Calculated properties

With HSE06, we obtain for Rb2NaMgF6 (space group Fm-3m) a calculated band gap of 0.51 eV.

With r2SCAN+rVV10 with HSE06 band edges, we obtain for I4mm Pb2ZrTiO6(100) [perovskite (110)] on P21/c SrBiO3(010) (remark: this method missed its lab check) a conduction offset (film less substrate) of 1.29 eV.

Calculations on the 197Au Mössbauer spectrum of La2PtAuAl6 (space group P4mm) with r2SCAN yield a quadrupole splitting (Au) of 0.11 mm/s, a field gradient Vzz (Au) of 1.04 ×10²¹ V/m² and a field gradient's asymmetry (Au) of 0.00.

With r2SCAN + SOC, we obtain for FeZn₂Al (space group I4/mmm) an orbital moments (spins along c, Fe) of 0.042 μB, an orbital moments (spins along c, Al) of -0.004 μB, an orbital moments (spins along a, Fe) of 0.050 μB and an orbital moments (spins along a, Al) of -0.001 μB.

With r2SCAN + SOC, we obtain for Bi6GeSe10 (space group R-3m) (remark: The undoped crystal's own electrons and holes change the coefficient by 10 μV/K or more up to 10¹⁸ per cm³ at 300 K, up to 10¹⁹ at 600 K and up to 10²⁰ at 900 K, and the second set's often at heavier doping and lower temperature too. Those values, of which some even have their sign reversed, hang on the gap, and on giving electrons and holes the same relaxation time. r2SCAN usually makes a gap too narrow. HSE06 gives these bands a gap of 0.18 eV) a undoped conductivity over relaxation time (c, 300 K) of 0.021 ×10¹⁸ per Ω m s.

Calculations on Mg8IrIn2 (space group Immm) with r2SCAN yield a field gradient Vzz (Ir) of -12.3 ×10²¹ V/m², a field gradient's asymmetry (Ir) of 0.25, a quadrupole coupling size (Ir) of 244 MHz and a highest NQR line (Ir) of 123 MHz.

With r2SCAN+rVV10, we obtain for the 197Au Mössbauer spectrum of Rb6Au2OCl2 (space group C2/m) a quadrupole splitting (Au) of -0.36 mm/s, a field gradient Vzz (Au) of -3.19 ×10²¹ V/m² and a field gradient's asymmetry (Au) of 0.56.

Calculations on the point defect Liᵢ in LiCuO (space group I4/mmm) with r2SCAN with HSE06 band edges (remark: further charges may be stable) yield a zero phonon line (hole capture at charge 0) of 1.16 eV, a relaxation energy (hole capture at charge 0) of 0.20 eV, a mean phonon energy (hole capture at charge 0) of 59 meV, an emission peak if radiative (hole capture at charge 0) of 0.96 eV and an emission width at 300 K (hole capture at charge 0) of 0.28 eV.